Simulation summary

DFT-HSE06 run on wurtzite AlN (P6_3mc), Sr on the Al site, charge +1, spin 1, about Cs symmetry, nucleus: Sr with 5 N at 2.28 to 2.90 Å, part of the defect, 2.3 Å from the atom with the most spin finished: quadrupole coupling eQVzz/h of ⁸⁷Sr = -73.4 MHz, field-gradient asymmetry η = 0.83, net spin on the atom (in its Voronoi cell) = 0.106 electrons, net s spin on the atom (in its PAW sphere) = 0.021 electrons, net p spin on the atom (in its PAW sphere) = 0.044 electrons, net d spin on the atom (in its PAW sphere) = 0.099 electrons